Calculated properties

cubic indium monophosphide (F-43m), O_P at the In core of the perfect 60° dislocation, Burgers vector 1/2⟨110⟩, line along ⟨110⟩, glide plane (111), core structure: glide set, with a 5/7 ring and a single period, one defect per 16.7 Å of line by r2SCAN meta-GGA -> distance from O to its nearest atom (in the bulk, charge +1) 2.35 Å, Löwdin charge of O (in the bulk, charge +1) -0.72 e